- diamond cubic Si (space group Fd-3m), interstitial Cr, charge +1, 5 unpaired electrons, no free-carrier scattering, 1e20 defects/cm³: HSE06 (partly with r2SCAN force constants) + T-matrix and Boltzmann transport (remark: the same calculation in r2SCAN missed its lab check on dopants that give free carriers; leaves out scattering by the defect's spin or reorientation) mean phonon-defect scattering rate (1 THz) 0.11 ns⁻¹, mean phonon-defect scattering rate (1.5 THz) 0.72 ns⁻¹, mean phonon-defect scattering rate (2 THz) 3.5 ns⁻¹, mean phonon-defect scattering rate (3 THz) 100 ns⁻¹, mean phonon-defect scattering rate (4 THz) 110 ns⁻¹, mean phonon-defect scattering rate (6 THz) 120 ns⁻¹